Calculated properties

[transition-state theory on r2SCAN-D4//PBE0-D3(BJ)] gas-phase reaction Zr(MeCp)2Me(OMe) + H2O → Zr(MeCp)Me(OH)(OMe) + MeCpH (remark: not checked against measurements; the barrier from the reactants' complex may be much higher): log10 of the rate per molecule in s⁻¹ at a co-reactant partial pressure of 100 Pa and 200 °C = -4.9, log10 of the rate per molecule in s⁻¹ at a co-reactant partial pressure of 100 Pa and 300 °C = -3.7, log10 of the rate per molecule in s⁻¹ at a co-reactant partial pressure of 100 Pa and 400 °C = -2.8